Within r2SCAN+rVV10, F6HTc (space group P-1, No. 2) is found to have a mean Bader charge (Tc) of 2.71 e, a mean Bader charge (H) of 0.75 e and a mean Bader charge (F) of -0.58 e.
ferrobustamite (CaFeO6Si2) was studied in r2SCAN+U, where its mean Bader charge (Ca) equals 1.64 e, its mean Bader charge (Fe) equals 1.51 e, its mean Bader charge (Si) equals 3.32 e and its mean Bader charge (O) equals -1.63 e.
Within r²SCAN, Cu6GaO8Cl (space group Fm-3m) is found to have a mean Bader charge (Cu) of 1.21 e, a mean Bader charge (Ga) of 1.97 e, a mean Bader charge (Cl) of -0.77 e and a mean Bader charge (O) of -1.06 e.
BaY4Si5O17 (space group P21/m) was studied in r²SCAN, where its mean Bader charge (Ba) equals 1.67 e, its mean Bader charge (Y) equals 2.31 e, its mean Bader charge (Si) equals 3.32 e and its mean Bader charge (O) equals -1.62 e.
Within r²SCAN, Ti6Sn2S (space group P-62m) is found to have a mean Bader charge (Ti) of 0.87 e, a mean Bader charge (Sn) of -1.60 e and a mean Bader charge (S) of -2.05 e.
Within r2SCAN+rVV10, Cl6Cs2GaY (space group P21/c, No. 14) is found to have a mean Bader charge (Cs) of 0.89 e, a mean Bader charge (Y) of 2.16 e, a mean Bader charge (Ga) of 0.77 e and a mean Bader charge (Cl) of -0.78 e.
Within r2SCAN+rVV10, Cu2ZrSe3 (space group P21/m) is found to have a mean Bader charge (Cu) of 0.26 e, a mean Bader charge (Zr) of 1.87 e and a mean Bader charge (Se) of -0.80 e.
Ca2Mg3Al (space group R-3m) was studied in r²SCAN, where its mean Bader charge (Ca) equals 1.26 e and its mean Bader charge (Al) equals -2.73 e.
NSc3Zn (space group Imma, No. 74) was studied in r²SCAN, where its mean Bader charge (Sc) equals 1.49 e, its mean Bader charge (Zn) equals -2.42 e and its mean Bader charge (N) equals -2.05 e.
Within r²SCAN, Cr2MnS2Se2 (space group F-43m, No. 216) is found to have a mean Bader charge (Mn) of 1.19 e, a mean Bader charge (Cr) of 1.35 e, a mean Bader charge (Se) of -0.89 e and a mean Bader charge (S) of -1.06 e.
CaGaRh2Y (space group Imm2, No. 44) was studied in r²SCAN, where its mean Bader charge (Ca) equals 1.32 e, its mean Bader charge (Y) equals 1.63 e, its mean Bader charge (Rh) equals -1.44 e and its mean Bader charge (Ga) equals -0.07 e.
Within r²SCAN, Cu2V (space group P6/mmm, No. 191) is found to have a mean Bader charge (V) of 0.88 e and a mean Bader charge (Cu) of -0.44 e.
Within r²SCAN, LiAmTi2O6 (space group Pmc21) is found to have a mean Bader charge (Li) of 0.91 e, a mean Bader charge (Am) of 2.11 e, a mean Bader charge (Ti) of 2.32 e and a mean Bader charge (O) of -1.28 e.
Within r2SCAN+U, Ni5VO4(BO3)2 (space group Pmc21) is found to have a mean Bader charge (Ni) of 1.36 e, a mean Bader charge (V) of 2.09 e, a mean Bader charge (B) of 2.41 e and a mean Bader charge (O) of -1.37 e.
Within r²SCAN, Nd3Ag4Sn4 (space group Immm) is found to have a mean Bader charge (Nd) of 1.49 e, a mean Bader charge (Ag) of -0.47 e and a mean Bader charge (Sn) of -0.64 e.
C2H4Ba2F2O6S2 (space group P21/c, No. 14) was studied in r2SCAN+rVV10, where its mean Bader charge (Ba) equals 1.72 e, its mean Bader charge (H) equals 0.10 e, its mean Bader charge (C) equals -0.15 e, its mean Bader charge (O) equals -1.43 e, its mean Bader charge (S) equals 3.36 e and its mean Bader charge (F) equals -0.85 e.